First-principles data

crystal; space group; system; method; density of electronic states g(E) within roughly 0.2 eV on either side of the Fermi level [states/eV per atom]; mean carrier speed at the Fermi energy [10⁵ m/s]; elastic strain energy [meV/atom]; mean biaxial stress (tension positive) [GPa]
Pd₃In; Pm3̄m, cubic; +1.5% biaxial strain parallel to (111); LDA; 0.816; 3.556; 6.193; 4.167